DFT results

## a-InGaZnO4 cooled at a rate of 3 × 10¹² K/s, Ga atom (bonded to 4 O; 3.61 Å from the defect) at an O vacancy holding two H (charge 0; as two H on metals; the missing O was bonded to 1 In, 1 Ga and 1 Zn; nearest metals Zn at 2.1 Å, In at 2.1 Å, Zn at 2.7 Å, Ga at 3.0 Å and Ga at 3.1 Å)
HSE06 on r2SCAN geometries results
remark: such values missed their lab check; a learned potential made the glass
quadrupole interaction constant C_Q of the ⁷¹Ga nucleus: 24.3 MHz

## breaking of the Ge-O bond in a cluster model of GeO2, GeF3-OGe(OH)3, on reaction with HCl in the aqueous phase, associative mechanism, not the lowest pathway located, 3 additional explicit waters, preformed etchant complex at 1 mol/L
r2SCAN-D4/SMD//B3LYP-D4 results
remark: this method missed its lab check; rough, as a constrained structure stands in for a saddle
overall free-energy barrier ΔG‡ (25 °C, largest climb from the reactants or any earlier minimum): 22.0 kJ/mol

## free pair of neutral fluorine and chlorine atoms, pair energy minus the sum of the isolated-atom energies, lowest state found
scalar-relativistic MP2 results
remark: not checked against measurements
interaction potential at an internuclear distance of 0.35 Å: 1005.9 eV
interaction potential at an internuclear distance of 0.4 Å: 728.6 eV
interaction potential at an internuclear distance of 0.45 Å: 547.8 eV
interaction potential at an internuclear distance of 0.5 Å: 421.7 eV
interaction potential at an internuclear distance of 0.6 Å: 243.3 eV
interaction potential at an internuclear distance of 0.7 Å: 134.0 eV

## amorphous HfO2 on monolayer MoS2, Hf atom (bonded to 7 O at 2.01 to 2.28 Å and 1 H at 2.27 Å; bonded to the added H; 5.7 Å into the amorphous HfO2 from the interface) at interstitial H (charge +1; 3.7 Å into the amorphous HfO2 from the interface) in a stack
HSE06 ΔSCF on HSE06+D3(BJ) geometries results
remark: atoms' shifts narrowly missed their lab check; one small model of the interface; the frozen core made Hf's shifts 21% too large in test molecules
EB(Hf 4f, with defect) − EB(Hf 4f, same atom without defect): 0.47 eV

## cyclo-C(CH2CH3)(SiI3)CHCHCHCH/NiSi(111) (Ni/Si termination)
rev-vdW-DF2 results
ΔZPE_ads: 0 eV
net QTAIM charge on the adsorbate: -1.94 e
work function change upon adsorption at one adsorbate per 1.54 nm²: 0.13 eV
wavenumber of the stiffest harmonic adsorbate mode: 3040 cm^-1

## reaction of MoOCl3(g) with 3/2 CH3OH(g) to form Mo(s), 3/2 HCHO(g), 1/2 O2(g) and 3 HCl(g)
rev-vdW-DF2 results
remark: this method missed its lab check, putting depositions too far uphill
ΔE_elec of reaction: 4.59 eV
reaction free energy at 200 °C with each gas at 1 bar: 2.80 eV
reaction free energy at 300 °C with each gas at 1 bar: 2.51 eV
reaction free energy at 400 °C with each gas at 1 bar: 2.22 eV

## a free-standing (110) film of 8 cation layers cut from polar orthorhombic (Pca21) ZrO2, polar axis c, at +1.5% biaxial strain, bare
one-shot HSE06 on r2SCAN+rVV10 orbitals and geometries results
remark: not checked against measurements; the k-mesh can miss a band edge
average bulk-based EA of the two surfaces: 1.29 eV

## the gas-phase reaction Ti(NEtMe)(OMe)3 → Ti(NHMe)(OMe)3 + C2H4
transition-state theory on PBE0-D3(BJ) results
remark: not checked against measurements
log10 of the first-order rate coefficient at the high-pressure limit, in s⁻¹, at 200 °C: -17.0
log10 of the first-order rate coefficient at the high-pressure limit, in s⁻¹, at 300 °C: -11.6
log10 of the first-order rate coefficient at the high-pressure limit, in s⁻¹, at 400 °C: -7.9